Relaxed structures from a DFT study of an Al vacancy near the interface of SiO2 on the polar faces of Al0.25Ga0.75N

They can include metastable forms and reference structures, such as a clean host or a free molecule. Learned potentials proposed many of the starting structures, and made any amorphous part.

A periodic cell (Al39Ga118H12N150O146Si66, charge -2, net moment 1 μB), relaxed in HSE06:
531
Lattice="11.0371 11.4701 0 -11.9201 11.4701 0 0.8757 -0.6175 24.9292" pbc="T T T"
N -2.963 7.172 0.465
N -9.164 8.829 0.457
N 2.313 8.836 0.451
N -3.427 18.638 0.529
N -6.84 11.055 0.583
N 4.634 11.063 0.607
N -2.06 4.149 0.682
N 3.306 5.707 0.73
N 0.177 6.438 0.715
N -6.041 7.924 0.679
N 5.425 7.932 0.71
N -2.504 15.623 0.694
N 5.812 16.358 0.742
N 2.867 17.182 0.728
N -0.269 17.91 0.723
N -0.703 9.561 0.833
N -3.679 10.321 0.834
N -5.671 16.354 0.757
N -1.093 1.124 0.938
N 1.047 3.384 0.855
N 7.796 10.323 0.88
N -10.022 11.878 0.87
N 1.456 11.886 0.871
N -1.53 12.605 0.919
N -4.683 13.363 0.872
N 6.797 13.37 0.877
N -7.776 14.155 0.942
N 0.608 14.862 0.86
N -1.151 21.026 0.864
N 3.708 14.162 0.958
Ga -3.432 5.407 1.246
Ga -1.17 7.713 1.235
Ga -7.365 9.293 1.234
Ga 4.101 9.3 1.236
Ga -0.309 4.691 1.348
Ga 1.935 7.028 1.279
Ga -4.242 8.508 1.302
Ga 7.226 8.51 1.336
Al -10.405 10.058 1.299
Al 1.067 10.063 1.288
Ga -8.156 12.308 1.331
Ga 3.316 12.319 1.331
Ga -3.882 16.861 1.279
Ga 1.495 18.501 1.288
Ga -1.612 19.176 1.261
Ga -2.45 2.389 1.415
Ga 2.803 3.959 1.436
Al 5.03 6.164 1.391
Al -1.974 10.854 1.428
Ga -5.117 11.539 1.372
Ga 6.363 11.556 1.374
Ga -2.894 13.854 1.412
Ga 2.362 15.441 1.438
Ga -0.753 16.163 1.357
Al 4.594 17.643 1.381
Al 0.61 1.645 1.467
Al 9.505 10.849 1.46
Al 0.164 13.124 1.467
Ga -6.004 14.626 1.504
Ga 5.482 14.64 1.506
N -3.423 5.442 3.227
N -1.184 7.722 3.205
N -4.304 8.466 3.226
N -7.355 9.21 3.202
N 4.129 9.226 3.229
N 1.132 9.983 3.197
N -1.627 19.185 3.232
N 0.683 21.448 3.211
N 0.642 1.641 3.323
N -0.292 4.688 3.286
N 5.025 6.215 3.286
N 1.993 7.013 3.258
N 7.179 8.48 3.277
N -1.993 10.804 3.28
N 9.467 10.788 3.327
N -5.134 11.54 3.305
N 6.352 11.555 3.317
N -8.179 12.331 3.275
N 3.308 12.325 3.294
N 0.21 13.117 3.325
N -2.924 13.87 3.347
N -0.733 16.158 3.296
N -3.867 16.912 3.26
N 4.581 17.678 3.277
N 1.546 18.478 3.264
N 2.824 3.997 3.364
N 8.551 13.87 3.353
N -5.996 14.669 3.408
N 5.486 14.67 3.413
N 2.385 15.466 3.367
Ga 1.047 3.43 3.949
Ga -2.07 4.209 3.925
Al 3.279 5.745 3.914
Ga 0.18 6.482 3.874
Ga -2.952 7.226 3.891
Al -6.035 7.993 3.861
Al 5.443 7.983 3.876
Al -9.062 8.758 3.904
Al 2.405 8.758 3.886
Ga -0.682 9.508 3.866
Ga 7.683 10.271 3.93
Ga 4.593 11.019 3.929
Ga -9.94 11.797 3.896
Ga 1.528 11.796 3.878
Ga -1.577 12.583 3.932
Ga 9.906 12.591 3.939
Ga -4.7 13.299 3.943
Ga -2.509 15.667 3.941
Al -5.584 16.433 3.933
Al 5.902 16.445 3.914
Al 2.839 17.22 3.917
Ga -0.254 17.947 3.896
Ga -3.385 18.684 3.913
Ga -1.108 20.967 3.882
Ga -3.788 10.266 3.952
Ga -6.891 11.013 3.991
Ga 6.789 13.343 3.974
Ga -7.78 14.113 3.953
Ga 3.699 14.128 3.954
Ga 0.607 14.906 3.957
N 3.256 5.756 5.814
N 0.218 6.443 5.842
N -2.917 7.193 5.829
N -6.044 8.014 5.77
N 5.445 8.031 5.782
N 2.45 8.733 5.809
N -0.62 9.502 5.804
N -3.656 10.169 5.792
N -7.091 10.943 5.835
N -10.015 11.822 5.827
N 1.536 11.813 5.82
N -4.627 13.615 5.824
N 5.91 16.428 5.804
N -5.578 16.464 5.825
N 2.808 17.216 5.817
N 1.955 20.164 5.823
N -1.123 20.974 5.825
N 1.009 3.441 5.877
N -2.013 4.194 5.868
N 7.647 10.305 5.883
N 4.625 11.008 5.89
N -1.553 12.585 5.864
N 9.883 12.577 5.869
N 6.767 13.304 5.906
N -7.799 14.126 5.887
N 3.694 14.119 5.891
N 0.581 14.917 5.886
N -2.435 15.704 5.884
N -0.233 17.914 5.867
N -3.37 18.713 5.863
Al -0.275 4.694 6.443
Al 1.952 6.982 6.416
Ga -1.157 7.746 6.425
Ga -4.258 8.543 6.441
Al -7.318 9.266 6.442
Ga 1.105 10.03 6.444
Ga -2.028 10.762 6.426
Al 1.506 18.446 6.439
Ga 0.623 1.619 6.478
Ga 2.793 3.954 6.452
Ga -3.372 5.452 6.504
Ga 5.029 6.258 6.503
Ga 7.203 8.503 6.502
Al 4.175 9.254 6.451
Ga 9.461 10.774 6.455
Al 6.35 11.553 6.486
Ga -8.202 12.285 6.463
Ga 3.285 12.312 6.481
Ga 0.213 13.09 6.471
Ga -2.85 13.876 6.485
Ga 8.559 13.86 6.456
Ga -6.056 14.691 6.524
Ga 5.478 14.656 6.483
Ga 2.362 15.43 6.465
Al -0.702 16.172 6.476
Ga -3.817 16.928 6.529
Ga 4.599 17.716 6.47
Ga -1.586 19.21 6.477
Ga 0.656 21.5 6.454
N -0.27 4.662 8.327
N 1.963 6.964 8.322
N 0.666 1.572 8.423
N 2.83 3.922 8.387
N -1.158 7.762 8.376
N -4.276 8.477 8.407
N -7.265 9.218 8.401
N 4.214 9.233 8.364
N -10.383 10.087 8.428
N 1.119 10.101 8.411
N -1.98 10.778 8.377
N 9.466 10.762 8.391
N 6.345 11.574 8.381
N -8.248 12.368 8.427
N 3.26 12.358 8.436
N 0.252 13.059 8.415
N 8.557 13.848 8.375
N -2.896 13.882 8.386
N 5.449 14.69 8.437
N 2.391 15.395 8.402
N -0.698 16.148 8.365
N 1.52 18.443 8.352
N -1.611 19.237 8.424
N -3.414 5.435 8.46
N 5.087 6.255 8.495
N 7.163 8.48 8.466
N -6.042 14.719 8.458
N -3.858 16.916 8.483
N 4.652 17.688 8.458
N -5.1 11.63 8.583
Ga 0.148 6.456 8.917
Ga 2.418 8.762 8.906
Ga -3.814 10.319 8.903
Ga -6.836 11.1 8.888
Ga -1.576 12.587 8.942
Al -7.785 14.139 8.937
Al 3.699 14.151 8.934
Ga 1.966 20.245 8.942
Ga 1.057 3.384 9.026
Ga -2.036 4.161 9.003
Ga 3.307 5.68 9.02
Al -5.96 7.973 9.04
Ga -0.656 9.529 9.015
Ga 7.687 10.279 8.999
Ga 4.587 11.043 9.021
Al 1.543 11.846 9.047
Ga 9.893 12.569 8.972
Ga -4.679 13.385 9.022
Ga 6.79 13.376 9.013
Ga -2.47 15.645 9.041
Ga 2.867 17.166 9.028
Ga -0.282 17.942 8.971
Ga -2.923 7.247 9.066
Al -9.939 11.829 9.063
Ga 0.617 14.86 9.062
Al -5.579 16.427 9.145
Al 5.909 16.414 9.115
Ga -3.376 18.71 9.111
Ga -1.105 21.007 9.092
Al 5.453 8.009 9.152
N 0.195 6.475 10.844
N 2.394 8.689 10.844
N -1.589 12.615 10.846
N -7.814 14.189 10.772
N 3.666 14.199 10.769
N -2.017 4.096 10.913
N -3.713 10.269 10.879
N 7.715 10.291 10.918
N 9.876 12.586 10.876
N -0.226 17.982 10.899
N 2.005 20.197 10.94
N 1.017 3.31 10.97
N 3.235 5.722 11.002
N -2.877 7.226 11.013
N -5.989 8.009 11.009
N -0.595 9.561 11.021
N -6.907 11.041 10.981
N 4.551 11.026 11.008
N -9.92 11.849 11.01
N 1.571 11.865 11.01
N -4.622 13.438 11.001
N 6.828 13.382 10.964
N 0.57 14.772 11.022
N -2.448 15.593 10.954
N 2.8 17.205 11.01
N -3.363 18.714 11.049
Al 1.911 6.951 11.141
N 5.369 8.082 11.146
N -5.592 16.414 11.106
N 5.901 16.391 11.085
N -1.066 21.047 11.073
Al -7.298 9.285 11.221
Al 1.496 18.458 11.229
Ga -1.984 10.828 11.341
Ga -5.061 11.59 11.425
Al 0.575 1.542 11.549
Ga -0.252 4.666 11.503
Ga 1.204 10.05 11.545
Ga 9.462 10.825 11.519
Ga 6.374 11.58 11.504
Ga -8.103 12.445 11.467
Ga 3.382 12.474 11.494
Al 8.598 13.837 11.538
Ga -0.689 16.163 11.549
Ga 2.777 3.883 11.632
Ga -3.285 5.405 11.625
Ga -4.163 8.545 11.647
Al 3.971 9.335 11.649
Al 0.107 12.985 11.597
Al -2.871 13.848 11.572
Ga -6.08 14.546 11.577
Ga 5.399 14.548 11.559
Ga 2.337 15.371 11.641
Ga -1.097 7.732 11.704
Ga 7.245 8.542 11.684
Ga -10.303 10.062 11.732
Ga -3.745 16.88 11.664
Ga -1.563 19.226 11.746
Ga 4.989 6.219 11.801
Ga 4.575 17.687 11.768
O -6.87 13.479 13.027
O 4.603 13.455 13.026
O 2.723 9.721 13.108
O 0.23 1.018 13.178
H 2.807 3.823 13.159
O -0.108 5.121 13.248
H -0.879 7.86 13.222
O -4.987 11.39 13.214
O -0.285 12.241 13.153
O -2.572 13.553 13.25
O 8.847 13.615 13.236
H 2.406 15.283 13.166
O 6.496 11.418 13.278
O -0.565 16.649 13.288
H -1.429 19.32 13.272
O -2.799 5.245 13.354
O -3.983 8.9 13.427
O -9.705 9.759 13.44
O -3.261 16.728 13.396
O 7.525 8.939 13.455
O 4.948 6.079 13.639
O 4.512 17.61 13.602
O 9.089 11.059 13.716
Si 9.847 12.576 13.938
Si 7.51 10.437 14.021
O -2.51 11.021 14.041
Si -1.669 12.457 14.004
Si -4.075 10.384 14.05
Si -1.414 5.226 14.164
Si -1.874 16.733 14.205
O 2.749 19.25 14.532
Si -6.77 13.75 14.629
Si 4.728 13.758 14.63
O 3.244 7.699 14.699
Si -8.819 9.309 14.694
Si 3.019 9.284 14.689
O -7.481 10.237 14.744
O 5.91 14.89 14.746
O -5.61 14.906 14.791
O 4.416 10.03 14.931
Si 3.63 17.932 14.911
Si 4.109 6.353 14.982
O -1.404 6.543 15.142
O -8.248 14.182 15.135
O 3.272 14.237 15.15
O -1.358 4.007 15.22
O 2.963 5.226 15.243
O -1.788 15.497 15.236
O 2.526 16.761 15.196
O -1.894 18.041 15.201
O -0.887 1.466 15.485
O -4.872 10.32 15.485
O 6.939 10.526 15.547
O -6.367 12.489 15.537
O 5.123 12.497 15.55
O -1.238 12.948 15.485
O 1.108 3.249 15.713
Si -6.374 10.888 15.741
O 0.696 14.766 15.664
Si 2.647 3.747 15.82
O -3.772 5.611 15.845
O 1.897 9.597 15.815
Si 5.388 10.936 15.845
Si 2.224 15.287 15.794
O -4.231 17.067 15.918
Si -0.458 2.955 16.012
Si -0.862 14.445 15.996
Si 6.626 15.578 16.034
O -9.623 9.404 16.084
Si -4.849 15.547 16.073
Si -2.566 6.673 16.235
O -6.519 6.665 16.304
Si -3.035 18.137 16.32
O 5.006 6.545 16.363
O -2.858 8.27 16.451
O 8.556 8.254 16.593
O -0.561 9.652 16.578
O -3.807 14.491 16.703
O 7.62 14.513 16.736
O -1.085 21.104 16.739
Si 0.951 9.41 17.133
O 5.409 15.806 17.082
O -6.864 10.54 17.247
O -6.019 15.715 17.187
Si -2.021 9.405 17.257
O 4.935 10.584 17.348
Si 0.411 20.81 17.322
O 2.95 3.782 17.386
Si 9.383 9.386 17.422
O 2.477 15.34 17.368
O -2.905 10.745 17.494
O -0.927 3.058 17.573
O -1.326 14.523 17.566
Si 5.074 17.298 17.612
Si 5.547 5.736 17.696
O -2.074 6.184 17.7
O 8.523 10.738 17.691
O -2.509 17.634 17.768
O 1.064 7.948 17.875
Si -2.887 14.422 18.041
Si -2.483 2.986 18.067
O 0.478 19.355 18.064
O 1.374 10.549 18.226
O -4.621 6.318 18.438
O -10.181 10.501 18.378
O 6.871 6.251 18.532
O 3.896 17.145 18.704
Si 3.077 4.593 18.752
O 4.344 5.606 18.757
O -1.623 8.947 18.765
Si -6.674 10.981 18.79
Si -3.539 11.478 18.817
O -3.129 13.028 18.795
Si 2.658 16.098 18.755
O 1.776 5.537 18.949
Si -3.118 5.806 18.878
Si 4.897 11.018 18.9
O -5.118 11.33 18.944
O 8.357 13.083 18.876
Si -3.537 17.213 18.946
O -2.13 20.403 18.928
O -2.971 4.195 19.046
Si 7.969 11.531 19.011
O -7.516 12.346 19.078
O 3.996 12.358 19.065
O -3.378 15.6 19.058
O 1.347 16.984 19.081
Si 1.341 7.069 19.237
O 6.402 11.416 19.252
Si 0.88 18.5 19.39
O -7.105 9.727 19.749
O 3.305 3.405 19.811
O 4.378 9.741 19.771
Si 1.181 11.096 19.755
O 2.95 14.886 19.771
Si -10.303 11.076 19.891
O 2.571 7.792 19.989
O 1.639 12.631 19.983
O 2.055 1.151 20.06
Si -1.596 9.864 20.107
O -2.923 10.764 20.137
O -0.366 10.905 20.15
Si -8.378 13.302 20.082
Si 3.125 13.311 20.059
O 2.118 19.269 20.077
O -2.632 6.527 20.233
O 0.041 6.92 20.214
Si 9.877 9.845 20.271
O 8.616 10.835 20.324
O -3.057 17.911 20.316
O 11.138 10.841 20.362
O -0.388 18.324 20.394
Si -8.231 9.1 20.743
Si 3.212 9.092 20.699
O 2.056 10.22 20.791
O -9.354 10.25 20.896
Si -1.349 7.149 21.003
Si -1.806 18.568 21.109
O -1.51 8.743 21.248
O -1.995 20.156 21.372
O 3.914 13.338 21.463
O -7.548 13.354 21.462
O -6.111 11.208 22.09
O 5.349 11.204 22.112
O 3.619 8.642 22.208
O -7.816 8.655 22.254
O -1.41 6.474 22.502
Si -6.663 12.622 22.578
Si 4.812 12.63 22.585
O -1.866 17.916 22.612
O 5.368 4.208 23.234
O -5.313 8.632 23.162
O 6.125 8.636 23.185
O 4.922 15.665 23.234
O -0.006 4.31 23.282
O 1.567 7.314 23.262
O 6.007 13.415 23.348
O -0.437 15.768 23.294
O 1.142 18.775 23.26
O -1.233 1.918 23.377
O -2.687 4.083 23.379
O 2.771 4.699 23.353
O 7.384 6.249 23.431
O -4.067 6.256 23.39
O -5.48 13.415 23.353
O -1.686 13.4 23.375
O -3.134 15.566 23.403
O 2.331 16.169 23.357
O 1.559 0.853 23.51
Ga -5.441 10.37 23.536
O 1.124 12.339 23.502
O 4.25 18.079 23.547
O 4.671 6.617 23.564
O -2.726 8.336 23.558
O 8.701 8.319 23.636
Si 2.719 8.374 23.555
O 10.336 10.332 23.644
O -1.126 10.353 23.616
Ga 6.025 10.376 23.553
O -3.697 10.905 23.556
O 7.771 10.896 23.601
Si 2.285 19.84 23.573
Ga 1.212 5.571 23.697
Si -2.513 6.752 23.661
O -9.448 9.85 23.693
O 2.054 9.869 23.676
O -7.789 12.127 23.71
O 3.694 12.152 23.732
Ga -4.896 15.181 23.739
Ga 6.588 15.187 23.728
Ga 0.772 17.04 23.703
Si -2.987 18.204 23.736
Si -1.253 3.46 23.798
Si -5.314 7.234 23.843
Si -1.698 14.938 23.809
Ga -0.184 0.575 23.892
Si 4.217 5.076 23.863
Si 6.143 7.239 23.868
Ga -0.622 12.065 23.88
Si 3.779 16.547 23.861
Si 8.869 9.848 24.044
Si -2.597 9.859 24.001
Si -9.183 11.403 24.046
Si 2.297 11.421 24.046
H 0.122 9.036 24.743
H 1.953 2.746 24.762
H -3.842 12.708 24.779
H 7.636 12.717 24.784
H 1.512 14.229 24.766
H -0.327 20.504 24.774
H -6.812 13.572 24.86
H 4.668 13.577 24.875
